| compound | space group | system | method | remark | result |
|---|---|---|---|---|---|
| a single W adatom on one layer of pseudomorphic Ru on Rh(111) | - | - | RPBE | the same calculation in r2SCAN+rVV10 missed its lab check on metal adatoms; the added element's arrangement is assumed | adatom binding energy relative to the free atom (negative = bound) -6.723 eV |
| Al<sub>2</sub>MgO<sub>4</sub> spinel | - | chromium interstitial (Cr<sub>i</sub>) | DD-RSH-CAM | - | d<sub>NN</sub>(Cr–O) at q = +4 1.79 Å; d<sub>NN</sub>(Cr–O) at q = +3 1.95 Å; d<sub>NN</sub>(Cr–O) at q = +2 1.94 Å; d<sub>NN</sub>(Cr–O) at q = +1 1.93 Å; d<sub>NN</sub>(Cr–O) at q = 0 1.93 Å; d<sub>NN</sub>(Cr–O) at q = -1 1.90 Å |
| α-cristobalite SiO2(101) with 4.9 single silanols per nm² | - | reaction O-H* + SiH3(NiPr2) → O-SiH2(NiPr2)* + H2 (first ligand exchange), 1.63 nm² cell | rev-vdW-DF2//r2SCAN+rVV10 | r2SCAN+rVV10 missed its lab check on barriers | activation energy from the adsorbed state 1.52 eV; E<sub>TS</sub> relative to the separated reactants 0.72 eV; E(TS) − E(adsorbed products) 2.24 eV; effective barrier with desorption included (largest climb from any state to a later one along the reaction path) 1.52 eV |
| Mo | Im-3m | Pb on Mo's site at the top of the slip by 1/2[11-1] on (112) | RPBE on r2SCAN geometries | not checked against measurements | segregation energy at the site closest to the fault plane (negative = bound) -1.093 eV |
| Gd-doped tetragonal (P42/nmc) HfO<sub>2</sub> with Gd on 6.25% of cation sites and compensating vacancies on 1.56% of O sites | - | Hf<sub>30</sub>Gd<sub>2</sub>O<sub>63</sub> SQS supercell, one configuration, matched to the polar phase's (111) plane at +1% biaxial strain, own lowest-energy orientation | DFT-LDA | not checked against measurements; the tetragonal cell is distorted, and is tetragonal only on average | shortest lattice parameter of the pseudocubic cell 5.032 Å; pseudocubic lattice parameter b<sub>pc</sub>, with a<sub>pc</sub> ≤ b<sub>pc</sub> ≤ c<sub>pc</sub> 5.053 Å; longest edge of the pseudocubic cell 5.127 Å |
| ZrHfO<sub>4</sub> | Pc | vacancy–aluminum defect pair (VO–AlHf), polar orthorhombic phase, Hf and Zr in alternate (001) planes, charge 0, spin 1/2, on the O site with 2 Hf and 2 Zr at a mean 2.19 Å, about C1 symmetry, nucleus: Zr with 6 O at 2.04 to 2.28 Å, 3.45 Å from the atom with the most spin | PBEsol on HSE06 geometries | not checked against measurements | ⁹¹Zr nuclear quadrupole coupling constant (NQCC) 47.6 MHz |
| amorphous In-Ga-Zn-O (In:Ga:Zn = 1:3:6) | - | O atom (bonded to 1 Ga and 2 Zn; 3.95 Å from the defect) at an O vacancy (charge +2; the missing O was bonded to 4 Zn; nearest metals Zn at 2.2 Å, Zn at 2.3 Å, Zn at 2.5 Å, Zn at 2.6 Å and Zn at 2.7 Å) | LAK on r2SCAN geometries | such values missed their lab check; a learned potential made the glass | C_Q (e²qQ/h) of ¹⁷O 4.68 MHz |
| aqueous conversion of [Co(C10H12N2O8)(H2O)]²⁻ (capped trigonal prismatic, quartet, ligand bound by 2 amine N and 4 carboxyl O) to [Co(C10H12N2O8)]²⁻ (octahedral, quartet, ligand bound by 2 amine N and 4 carboxyl O) | - | balanced by liquid water; ligand, in any protonation state: ethylenediaminetetraacetate | PBE0-D3(BJ)/SMD//B3LYP-D4 with no outer waters | not checked against measurements | standard free energy change ΔG° at 25 °C -16.6 kJ mol⁻¹ |